First-principles data

At the DFT-r2SCAN level, Ca₂SiO₄ in Imma, no. 74 shows a density of 3.28 g/cm³, an energy above competing phases of 138 meV/atom and a cohesive energy of 6.07 eV/atom. As measured, Ca2SiO4 (form I, monoclinic, P21/c) has a density of 3.27 g/cm³.
According to r2SCAN+rVV10, La₅Te₄Br in R-3m, no. 166 has a net moment of 0.00 μB per atom.